First-principles data

reaction Mo(acac)3(g) + 3/4 (CH3)3CNH2(g) → Mo(s) + 3/4 CH3CN(g) + 27/4 C2H4(g) + 3 CO2(g), acac: acetylacetonate by optB88-vdW//rev-vdW-DF2 (remark: this method missed its lab check, putting depositions too far uphill) -> electronic reaction energy ΔE_r 6.92 eV, thermodynamic driving force as ΔG of reaction at 200 °C, each gas at 1 bar -0.26 eV, thermodynamic driving force as ΔG of reaction at 300 °C, each gas at 1 bar -1.62 eV, thermodynamic driving force as ΔG of reaction at 400 °C, each gas at 1 bar -2.95 eV
reaction of RuO4 gas with 2 N2H4 gas to form solid ruthenium, 2 N2(g) and 4 H2O(g) by RPBE//rev-vdW-DF2 (remark: this method missed its lab check, putting depositions too far uphill) -> electronic reaction energy ΔE_r -6.79 eV, thermodynamic driving force as ΔG of reaction at 200 °C, each gas at 1 bar -9.16 eV, thermodynamic driving force as ΔG of reaction at 300 °C, each gas at 1 bar -9.61 eV, thermodynamic driving force as ΔG of reaction at 400 °C, each gas at 1 bar -10.06 eV